Calculated properties

zinc-blende GaSb in F-43m, B on Sb's site, charge -2, no free-carrier scattering / HSE06 (partly with r2SCAN force constants) + T-matrix and Boltzmann transport (remark: the same calculation in r2SCAN missed its lab check on dopants that give free carriers; the defect's scattering is probably a little low) / threshold defect concentration (10% decrease in lattice thermal conductivity κ_lat, 300 K) 1.4e+19 per cm³ / threshold defect concentration (50% decrease in lattice thermal conductivity κ_lat, 300 K) 2e+20 per cm³